First-principles data

crystal  space group  case  functional  remark  result
methylated amorphous SiO2 with 2.8 Si-CH3/nm² and 1.4 OH/nm² (model of SiOCH)  -  reaction O-H* + SiMe2(C2H4CF3)(NMe2) → O-SiMe2(C2H4CF3)* + HNMe2 (SiMe2(C2H4CF3)(NMe2) = (dimethylamino)dimethyl(3,3,3-trifluoropropyl)silane), at a gas pressure of 10 Pa, in a 1.45 nm² simulation cell  transition-state theory on ωB97M-V//r²SCAN+rVV10  r2SCAN+rVV10 missed its lab check on sticking probabilities; one patch of a glass that a learned potential made; the slab may have a lower form  log10 of the net rate per site in s⁻¹, ignoring competing reactions (150 °C) 0.5; log10 of the net rate per site in s⁻¹, ignoring competing reactions (250 °C) -0.2; log10 of the net rate per site in s⁻¹, ignoring competing reactions (350 °C) -0.8; log10 of the net rate per site in s⁻¹, ignoring competing reactions (450 °C) -1.1
bare Ru(0001)  -  C atom (bonded to H and 2 C; one of 2 alike) of intact adsorbed PhSH, coverage 0.99 per nm²  PBEsol ΔSCF on r²SCAN+rVV10 geometries  its lab check passed, but had no case like this; at best metastable, as a reacted form is lower  core-level C 1s binding energy (from the Fermi level, calibrated to one measured line) 284.62 eV
2H-molybdenum disulphide  P63/mmc  Ge-for-Mo substitution  r²SCAN+rVV10 with HSE06 band edges  such peaks were too low in GaN  emission peak if radiative (hole capture at charge -2) 0.83 eV
bare TiN(100)  -  reaction [CH3O]* + HfCl4 → Cl* + [CH3O]HfCl3 at a full inhibitor layer of trimethoxy(propyl)silane (bound by Si(nPr)(OMe)3 → SiC5H13O2* + CH3O*; 1.7 per nm²), 1.78 nm² cell  rev-vdW-DF2//r²SCAN+rVV10  not checked against measurements; in the adsorbed product the ligand only bridges to the surface  reaction energy (from the separated reactants to the adsorbed products) -1.47 eV
SiGe etching by aqueous OH⁻ plus N(CH3)4⁺ (cluster SiH2(GeH3)-GeH3, Si-Ge bond broken)  -  reactants plus 3 explicit H2O, preformed etchant complex conc. 1 M, associative mechanism  LC-ωPBE-D3(BJ)/SMD//B3LYP-D4  this method missed its lab check; a structure keeps a stray imaginary mode; the vibrations don't confirm a saddle  Gibbs energy of the first transition state relative to the separated reactants (Si-O forms, 25 °C) 51.8 kJ/mol
gas-phase dissociative electron attachment e⁻ + CuH(acac) → Cu(acac)⁻ + H  -  acac: acetylacetonato  ωB97M-V//ωB97X-D3(BJ)  not checked against measurements; the double hybrid and the other functionals disagree  thermochemical threshold energy at 0 K 1.57 eV
CO adsorbed on θ-TaN(0001), with a full layer of NH in the places of the next N  -  coverage 1.12 per nm², intact  r²SCAN+rVV10  an idealized termination; a bond of the surface opens  net Bader charge on the adsorbate 0.85 e; work function change on adsorption 0.20 eV
2H-aluminum nitride  -  Mg-for-Al substitution, direction-averaged, q = -1, n_def = 1e20 cm⁻³, carrier-phonon scattering not included  r²SCAN + T-matrix and Boltzmann transport  this method missed its lab check on dopants that give free carriers; the defect's scattering is probably a little low  lattice thermal conductivity at 200 K 511 W/(m K); lattice thermal conductivity at 400 K 191 W/(m K); lattice thermal conductivity at 600 K 118 W/(m K)
HfF4(100)  -  reaction Hf* + 4 F* + pyridine(g) → Hf vacancy + HfF4(py)(g) (py = pyridine) at a top Hf atom (originally bonded to 6 F), 1.52 nm^2 surface supercell  rev-vdW-DF2//r²SCAN+rVV10  not checked against measurements  overall reaction energy per atom removed 1.63 eV
monoclinic (P21/c) Hf0.5Zr0.5O2 with Mg on 6.25% of the cation sites and compensating vacancies on 3.12% of the O sites  -  clamped to the polar phase's (111) plane at 0% biaxial strain, in its own lowest orientation, one quasi-random Hf15Zr15Mg2O62 cell  r²SCAN+rVV10  the monoclinic phase is strongly distorted  density 7.607 g/cm³; effective polar phonon frequency 258 cm-1
amorphous In-Ga-Zn-O (In:Ga:Zn = 1:3:6)  -  Zn atom (neighbours O at 1.91, 1.93 and 1.98 Å; nearest metal Zn at 2.87 Å; 3.93 Å from the defect) at an O vacancy holding one H (charge 0; as H on metal; the missing O was bonded to 1 Ga and 3 Zn; nearest metals Zn at 1.8 Å, Ga at 1.9 Å, Zn at 2.2 Å, Zn at 2.7 Å and Zn at 3.5 Å)  HSE06 on r²SCAN geometries  not checked against measurements; a learned potential made the glass; it may ionize in a larger cell; the isotropic part lacks core polarization; this form is never the stable one in HSE06  isotropic ⁶⁷Zn hyperfine coupling 71.9 MHz; principal ⁶⁷Zn hyperfine value (smallest in size) 66.7 MHz; principal ⁶⁷Zn hyperfine value (middle in size) 68.8 MHz; principal ⁶⁷Zn hyperfine value (largest in size) 80.2 MHz
monoclinic HfO2(-111) ALD starting surface with 2.3 terminal hydroxyls and 2.3 bridging hydroxyls (OH) per nm²  -  reaction O-H* + TaCl5 → O-TaCl4* + HCl (first ligand exchange), periodic surface cell, 1.31 nm²  ωB97M-V//r²SCAN+rVV10  not checked against measurements  reaction energy (from the separated reactants to the separated products, at the best site found) -2.30 eV